W5Ta4 (space group C2/m) by hybrid DFT (HSE06) => density of states within about 0.2 eV of the Fermi level 0.496 states/eV per atom
Y2Fe2Ga (space group Immm), on the lattice of Y2Ru2Ga by DFT (LDA) => density of states within about 0.2 eV of the Fermi level 1.184 states/eV per atom, spin polarisation near the Fermi level -33.02 %, largest spin moment on one atom 1.202 μB
hexagonal intermetallic YRuAl (space group P-6m2), lattice fixed to that of YRuGa by r²SCAN+SOC => density of states within about 0.2 eV of the Fermi level 0.593 states/eV per atom, mean Fermi velocity 5.059 10⁵ m/s
orthorhombic Hf2PdSi2 (hafnium palladium silicide) (space group Immm), external pressure of 3 GPa by DFT-PBEsol => density of states within about 0.2 eV of the Fermi level 0.527 states/eV per atom
tetragonal intermetallic PtAu3 (space group P4/mmm) by HSE12s => density of states within about 0.2 eV of the Fermi level 0.284 states/eV per atom, mean Fermi velocity 11.76 10⁵ m/s
tetragonal Ag2CuSiS4 (space group I-4) by DFT-PBEsol => density of states within about 0.2 eV of the Fermi level 0.747 states/eV per atom, shear modulus (Hill average) 18.45 GPa, Young's modulus (Hill average) 51.35 GPa, elastic constant C11 95.79 GPa, elastic constant C12 78.45 GPa, elastic constant C13 68.37 GPa
ScIrSi (space group P-62m) by SCAN => density of states within about 0.2 eV of the Fermi level 0.294 states/eV per atom
tetragonal CaIrRuGe2 (calcium iridium ruthenium germanide) (space group I-4m2) by hybrid DFT (HSE06) => density of states within about 0.2 eV of the Fermi level 0.353 states/eV per atom, shear modulus (Hill average) 70.78 GPa, Young's modulus (Hill average) 178.6 GPa, elastic constant C11 251.5 GPa, elastic constant C12 72.90 GPa, elastic constant C13 74.51 GPa
orthorhombic La2PtSi3 (lanthanum platinum silicide) (space group Imm2) by BLYP => density of states within about 0.2 eV of the Fermi level 0.428 states/eV per atom
AgF2 (space group P21/c), +0.5% biaxial strain in the (001) plane by hybrid DFT (HSE06) => density of states within about 0.2 eV of the Fermi level 0.398 states/eV per atom, energy relative to the unstrained cell 0.079 meV/atom, mean in-plane stress, positive in tension 0.126 GPa
tetragonal intermetallic Hf3Fe2Ni (space group P4/mmm), +2% [100] uniaxial strain by hybrid DFT (HSE06) => density of states within about 0.2 eV of the Fermi level 0.593 states/eV per atom, energy relative to the unstrained cell 4.022 meV/atom, uniaxial stress, positive in tension 4.255 GPa
orthorhombic Ta2MoSi6 (tantalum molybdenum silicide) (space group C222) by DFT (LDA) => density of states within about 0.2 eV of the Fermi level 0.316 states/eV per atom
hexagonal ScSe (scandium selenide) (space group P6_3mc) by DFT (r2SCAN) => density of states within about 0.2 eV of the Fermi level 1.651 states/eV per atom, mean Fermi velocity 1.464 10⁵ m/s, Drude plasma energy (mean over directions) 2.578 eV, Drude plasma energy (in the basal plane) 2.315 eV, Drude plasma energy (along c) 3.036 eV, resistivity times mean free path, ρλ (mean over directions) 12.66 10⁻¹⁶ Ω m²
tetragonal intermetallic HfZrRu2Sn2 (space group P-4m2) by DFT (r2SCAN) => density of states within about 0.2 eV of the Fermi level 1.454 states/eV per atom
TiAu4 (space group I4/m), +2.4% biaxial strain in the (110) plane, other dimensions held by r²SCAN+D3(BJ)-ATM (remark: doubtful: the average over energy may be far from the value at the Fermi level itself, and can even change the other way) => density of states within about 0.2 eV of the Fermi level 0.661 states/eV per atom
tetragonal intermetallic ScAgSn2 (space group P4/mmm) by DFT (r2SCAN) => density of states within about 0.2 eV of the Fermi level 0.453 states/eV per atom, Drude plasma energy (mean over directions) 5.600 eV, Drude plasma energy (in the basal plane) 5.383 eV, Drude plasma energy (along c) 6.011 eV, resistivity times mean free path, ρλ (mean over directions) 12.87 10⁻¹⁶ Ω m², resistivity times mean free path, ρλ (in the basal plane) 13.89 10⁻¹⁶ Ω m²
hexagonal Na2AgAuSe2 (sodium silver gold selenide) (space group P-6m2) by DFT-PBEsol => density of states within about 0.2 eV of the Fermi level 0.039 states/eV per atom, elastic constant C11 92.09 GPa, elastic constant C12 92.88 GPa, elastic constant C13 16.44 GPa, elastic constant C33 28.08 GPa, elastic constant C44 9.22 GPa
orthorhombic CoNiB2 (cobalt nickel boride) (space group Amm2), external pressure of 8 GPa by r²SCAN+rVV10 => density of states within about 0.2 eV of the Fermi level 0.465 states/eV per atom, mean Fermi velocity 3.631 10⁵ m/s, Drude plasma energy (mean over directions) 5.136 eV, resistivity times mean free path, ρλ (mean over directions) 7.847 10⁻¹⁶ Ω m²
AgGaTe2 (space group R-3m) by DFT (r2SCAN) => density of states within about 0.2 eV of the Fermi level 0.501 states/eV per atom, mean Fermi velocity 6.345 10⁵ m/s, Drude plasma energy (mean over directions) 5.027 eV, Drude plasma energy (in the basal plane) 5.107 eV, Drude plasma energy (along c) 4.865 eV, resistivity times mean free path, ρλ (mean over directions) 13.55 10⁻¹⁶ Ω m²
Cu3Au-type PtNi3, (001) biaxial strain, ε = +1% by r²SCAN+rVV10 => density of states within about 0.2 eV of the Fermi level 1.223 states/eV per atom, mean Fermi velocity 2.991 10⁵ m/s, spin polarisation near the Fermi level -74.53 %, largest spin moment on one atom 0.884 μB, energy relative to the unstrained cell 2.303 meV/atom, mean in-plane stress, positive in tension 2.965 GPa
tetragonal MnFe2ZnN (manganese iron zinc nitride) (space group P4/mmm), +2% (110) biaxial strain, out-of-plane dimension fixed by vdW-DF-C09 => density of states within about 0.2 eV of the Fermi level 0.995 states/eV per atom, spin polarisation near the Fermi level -44.02 %, largest spin moment on one atom 2.940 μB
ZrTe2 (space group R-3m) by HSE06+D3(BJ) => density of states within about 0.2 eV of the Fermi level 0.203 states/eV per atom, mean Fermi velocity 5.896 10⁵ m/s
tetragonal BaMg4Ge2Si (space group P4/mmm) by DFT (r2SCAN) => density of states within about 0.2 eV of the Fermi level 0.122 states/eV per atom
hexagonal intermetallic Li5Ni (space group P-62m) by DFT (LDA) => density of states within about 0.2 eV of the Fermi level 0.380 states/eV per atom
hexagonal Zr2Mo3N5 (zirconium molybdenum nitride) (space group P-6m2) by optB88-vdW => density of states within about 0.2 eV of the Fermi level 0.429 states/eV per atom
cubic Ca3GaO (calcium gallium oxide) (space group Pm-3m), (001) biaxial strain, ε = -1.6% by TM => density of states within about 0.2 eV of the Fermi level 0.660 states/eV per atom
tetragonal intermetallic Mg2TaCu (space group I4/mmm) by r²SCAN+SOC => density of states within about 0.2 eV of the Fermi level 0.558 states/eV per atom
tetragonal LaFeIrSi2 (lanthanum iron iridium silicide) (space group I-4m2) by hybrid DFT (HSE06) => density of states within about 0.2 eV of the Fermi level 0.360 states/eV per atom, shear modulus (Hill average) 101.1 GPa, Young's modulus (Hill average) 243.8 GPa, elastic constant C11 307.7 GPa, elastic constant C12 86.24 GPa, elastic constant C13 78.31 GPa
trigonal Zr3V2CN4 (space group P3m1) by DFT-PBEsol => density of states within about 0.2 eV of the Fermi level 0.671 states/eV per atom, spin polarisation near the Fermi level -6.88 %, largest spin moment on one atom 0.198 μB
hexagonal intermetallic TiAuAl (space group P-62m), lattice fixed to that of TiIrAl by hybrid DFT (HSE06) => density of states within about 0.2 eV of the Fermi level 0.406 states/eV per atom
tetragonal intermetallic WNi3In2 (space group P4/mmm) by AM05 => density of states within about 0.2 eV of the Fermi level 0.687 states/eV per atom
MnP-type NiSi, +2% [100] uniaxial strain by WC => density of states within about 0.2 eV of the Fermi level 0.257 states/eV per atom